{"compound": "clean (111)-oriented platinum surface", "system": "one impact of a neutral 4 eV Xe atom, incident at 45° from the normal, on a line that passes 0.44 Å from Pt at the top and 1.89 Å from Pt at the top, slab at 0 K, depths below the host's highest atom, negative above it", "method": "r2SCAN molecular dynamics", "remark": "one trajectory, not a mean", "kinetic energy of the projectile at t = 167.4 fs [eV]": 2.03, "kinetic energy of the projectile at t = 173.4 fs [eV]": 2.01, "kinetic energy of the projectile at t = 245.4 fs [eV]": 2.60, "kinetic energy of the projectile at t = 281.4 fs [eV]": 2.60, "kinetic energy of the projectile at t = 317.4 fs [eV]": 2.58, "kinetic energy of the projectile at t = 389.4 fs [eV]": 2.52}
{"compound": "V_O in TaN(001)/a-HfO2/TaN(001) with 4.8 additional O/nm²", "system": "3.8 Å from the electrode's outer plane at interface 2, in the amorphous HfO2, at a site bonded to 3 Hf, 8.0×10¹³ per cm²", "method": "hybrid DFT (HSE06)", "remark": "one site in one model; includes a wider rearrangement of the stack; not checked against measurements", "E_form (EF = electrode Fermi level, μ referenced to molecular O2) [eV]": 4.72, "oxygen scavenging energy of this site, with the O filling an existing N vacancy of the electrode (negative = favorable) [eV]": 3.17, "ΔE_seg of O from this site to the nearer interface (negative = favourable) [eV]": 2.18}
{"compound": "third transition state in the aqueous cleavage of the Si-Si bond of SiH2F-SiH3 (a cluster model of silicon) by HF2⁻", "system": "3 further explicit waters, etchant at 1 mol/L, associative path; at this point: Si-F forms and H transfer", "method": "ωB97M-V/SMD//B3LYP-D4", "IAO atomic charge at the Si centre [e]": 1.49, "charge of the departing Si atom in the intrinsic atomic orbital basis [e]": -0.28, "Si-F Wiberg bond order (forming bond)": 0.13}
{"compound": "N2OSi2", "space_group": "Cmc21", "system": "oxygen divacancy, charge +1, spin 1/2, about Cs symmetry, nucleus: Si with 3 N at 1.69 to 1.70 Å, with the most spin, mean of 2 alike", "method": "DD-PBE0 on HSE06 geometries", "remark": "this charge is never the stable one; the isotropic part lacks core polarization", "isotropic hyperfine constant a(²⁹Si) [MHz]": -149, "anisotropic HF interaction constant b for ²⁹Si (defined by A∥ = a + 2b) [MHz]": -22.1}
{"compound": "amorphous oxide of In and Zn in the atomic ratio 1:3", "system": "O atom (bonded to 4 Zn; 3.52 Å from the defect) at interstitial H (charge +1; as a hydroxyl; nearest metals Zn at 2.3 Å, Zn at 2.4 Å, Zn at 2.4 Å, Zn at 2.6 Å and Zn at 2.6 Å)", "method": "HSE06 on r2SCAN geometries", "remark": "such values missed their lab check; a learned potential made the glass; the sign means little, as η is near 1", "NQCC C_Q for ¹⁷O [MHz]": -1.58}
{"compound": "gas-phase reaction MoI4 + NH3 → MoI3(NH2) + HI", "method": "r2SCAN-D4//PBE0-D3(BJ)", "remark": "not checked against measurements", "enthalpy change of the reaction at 298 K [kJ/mol]": 64.6}
{"compound": "zinc-blende BP", "space_group": "F-43m", "system": "B-site Ta, charge +2, Ta relaxed off the site, no free-carrier scattering, 1e20 defects/cm³", "method": "r2SCAN + T-matrix and Boltzmann transport", "remark": "this method missed its lab check on dopants that give free carriers", "mode-averaged phonon-defect scattering rate at 1.5 THz with only the interatomic force constants (IFCs) perturbed [ns⁻¹]": 0.11, "mode-averaged phonon-defect scattering rate at 2 THz with only the interatomic force constants (IFCs) perturbed [ns⁻¹]": 0.36, "mode-averaged phonon-defect scattering rate at 3 THz with only the interatomic force constants (IFCs) perturbed [ns⁻¹]": 1.9, "mode-averaged phonon-defect scattering rate at 4 THz with only the interatomic force constants (IFCs) perturbed [ns⁻¹]": 6.9, "mode-averaged phonon-defect scattering rate at 6 THz with only the interatomic force constants (IFCs) perturbed [ns⁻¹]": 74, "mode-averaged phonon-defect scattering rate at 8 THz with only the interatomic force constants (IFCs) perturbed [ns⁻¹]": 160}
{"compound": "Ag atom dissolved interstitially in amorphous Na2Si2O5", "system": "charge +1, Fermi level at mid-gap, mean over cells' lowest sites", "method": "DD-PBE0 on r2SCAN geometries", "remark": "not checked against measurements; a learned potential made the glass", "solution energy (atomic Ag reference) [eV]": -1.62}
{"compound": "amorphous InGaZnO4 generated with a cooling rate of 270 K/ps", "system": "O atom (bonded to 1 In, 1 Ga and 1 Zn; 2.32 Å from the defect) at an O vacancy holding two H (charge 0; as two H on metals; the missing O was bonded to 2 Ga and 1 Zn; nearest metals Zn at 1.8 Å, Ga at 2.0 Å, Ga at 2.2 Å, In at 3.6 Å and Zn at 3.7 Å)", "method": "LAK on r2SCAN geometries", "remark": "such values missed their lab check; a learned potential made the glass; includes a lasting rearrangement of the glass", "NQCC C_Q for ¹⁷O [MHz]": -5.19}
{"compound": "wurtzite AlN", "space_group": "P63mc", "system": "C on N's site", "method": "DFT (r2SCAN)", "Bader charge on C for defect charge state q = +5 [e]": 0.58, "Bader charge on C for defect charge state q = +1 [e]": -2.03, "Bader charge on C for defect charge state q = 0 [e]": -2.56, "Bader charge on C for defect charge state q = -1 [e]": -3.10}
{"compound": "amorphous InGaZnO_x (In/Ga/Zn molar ratio 10/1/1)", "system": "O atom (neighbours In at 2.11 Å (which has 4 O), In at 2.14 Å (6 O), In at 2.20 Å (5 O), In at 2.21 Å (6 O); 2.64 Å from the defect) at an O vacancy (charge +1; the missing O was bonded to 4 In; nearest metals In at 2.2 Å, In at 2.2 Å, In at 2.3 Å, In at 2.3 Å and In at 3.4 Å)", "method": "HSE06 on r2SCAN geometries", "remark": "not checked against measurements; a learned potential made the glass; it may ionize in a larger cell; this form is never the stable one in HSE06", "¹⁷O a_iso [MHz]": -70.1, "¹⁷O hyperfine tensor eigenvalue closest to zero [MHz]": -61.7, "¹⁷O HFC tensor principal value of intermediate magnitude [MHz]": -62.3, "principal ¹⁷O hyperfine coupling constant of largest magnitude [MHz]": -86.3}
{"compound": "amorphous InGaZnO_x (In/Ga/Zn molar ratio 5/1/3)", "system": "O atom (bonded to 3 In; to 3 In and 1 Zn without the defect; 2.15 Å from the defect) at interstitial H (charge -1; as a hydroxyl; nearest metals Zn at 2.6 Å, In at 2.6 Å, Zn at 3.0 Å, In at 3.0 Å and In at 3.2 Å)", "method": "DFT (r2SCAN)", "remark": "not checked against measurements; a learned potential made the glass; it may ionize in a larger cell; metals trap two of the electrons, and in HSE06 such forms are almost never as stable as charge +1; includes a lasting rearrangement of the glass; without the cell's charged background, about 0.2 eV higher per unit of positive charge; with the core hole its sign may differ", "initial-state O 1s core-level shift (CLS) from the mean O binding energy in the defect-free film [eV]": -0.50, "initial-state O 1s core-level binding energy shift relative to the same atom in the defect-free structure [eV]": -0.28}